Simulation summary

Formula  Case  Method  Remark  Result
V_O + N near the interface of amorphous Al<sub>2</sub>O<sub>3</sub> on beta-Ga<sub>2</sub>O<sub>3</sub>(-201)  1.1 Å into the β-Ga2O3 from interface 1  HSE06  one site in one model; this method missed its lab check  Fermi contact coupling of 14N at the atom carrying the most spin, charge state 0 32.7 MHz
an N vacancy near the interface of Si3N4 on the polar faces of Al0.25Ga0.75N  5.0 Å into the amorphous Si3N4 from interface 1, the metal face, (0001), of Al0.25Ga0.75N against Si3N4, at a site bonded to 3 Si  HSE06  one site in one model; the carrier is trapped on other atoms nearby; this method missed its lab check  Fermi contact coupling of 14N at the atom carrying the most spin, charge state +2 24.8 MHz
defect complex of an oxygen vacancy and an added nitrogen atom near the a-Al<sub>2</sub>O<sub>3</sub>/a-InGaZnO<sub>4</sub> heterointerface  6.6 Å into the amorphous InGaZnO4 from interface 2  HSE06  one site in one model; the defect moves or rebonds away from this site; this method missed its lab check  Fermi contact coupling of 14N at the atom carrying the most spin, charge state +4 36.9 MHz